Simulation summary

Q: What does CCSD(T)//ωB97X-D3(BJ) give for the gas-phase insertion pathway from Ta(CH3)3Cl2 + SiF2 to Ta(SiF2CH3)(CH3)2Cl2 (remark: the same calculation in ωB97M-V missed its lab check on transition metals' reaction enthalpies)?
A: The reaction enthalpy at 298 K is -140.1 kJ/mol.

Task: estimate the CCSD(T)//ωB97X-D3(BJ) result for the vapor-phase ligand metathesis of Ni(CH3)Cl with Al(CH3)3 giving Ni(CH3)2 and Al(CH3)2Cl (remark: not checked against measurements; a large T1 diagnostic; a ground state's spin is unsure).
Answer: reaction enthalpy at 298 K -4.2 kJ/mol

Task: estimate the ωB97M-V//ωB97X-D3(BJ) result for the vapor-phase ligand metathesis of RhF6 with AlI3 giving RhF5I and AlFI2 (remark: not checked against measurements; spin-contaminated; a ground state's spin is unsure).
Answer: reaction enthalpy at 298 K -229.1 kJ/mol, Gibbs energy of reaction at 100 °C and 1 bar -241.0 kJ/mol, Gibbs energy of reaction at 200 °C and 1 bar -244.1 kJ/mol, Gibbs energy of reaction at 300 °C and 1 bar -247.3 kJ/mol and Gibbs energy of reaction at 400 °C and 1 bar -250.4 kJ/mol

Q: What does r2SCAN-D4//ωB97X-D3(BJ) give for the gas-phase conversion of ScBr2F to ScBrF2 via protonolysis by HF with release of HBr (remark: the same calculation in ωB97M-V missed its lab check on transition metals' reaction enthalpies)?
A: The reaction enthalpy at 298 K is -20.1 kJ/mol.

Q: What does PW6B95-D3(BJ)//ωB97X-D3(BJ) give for the gas-phase ligand exchange AlH(CH3)2 + Si(CH3)3(N(CH3)2) → AlH(N(CH3)2)(CH3) + Si(CH3)4 (remark: not checked against measurements)?
A: The reaction enthalpy at 298 K is -44.7 kJ/mol.

Q: What does PW6B95-D3(BJ)//ωB97X-D3(BJ) give for the gas-phase insertion pathway from ReCl5 + SiH2 to Re(SiH2Cl)Cl4 (remark: the same calculation in ωB97M-V missed its lab check on transition metals' reaction enthalpies; strong spin-orbit coupling is left out; the bond is only partly broken in the product)?
A: The reaction enthalpy at 298 K is -290.6 kJ/mol.

Q: What does r2SCAN-D4//ωB97X-D3(BJ) give for the gas-phase conversion of Hf(OH)3F to Hf(OH)4 via protonolysis by H2O with release of HF (remark: the same calculation in ωB97M-V missed its lab check on transition metals' reaction enthalpies)?
A: The reaction enthalpy at 298 K is 59.3 kJ/mol.

Task: estimate the ωB97M-V//ωB97X-D3(BJ) result for the gas-phase oxidative addition CuCp + H2O → CuHCp(OH) (remark: this method missed its lab check on transition metals' reaction enthalpies).
Answer: reaction enthalpy at 298 K 81.0 kJ/mol, Gibbs energy of reaction at 100 °C and 1 bar 129.1 kJ/mol, Gibbs energy of reaction at 200 °C and 1 bar 142.1 kJ/mol, Gibbs energy of reaction at 300 °C and 1 bar 154.9 kJ/mol and Gibbs energy of reaction at 400 °C and 1 bar 167.6 kJ/mol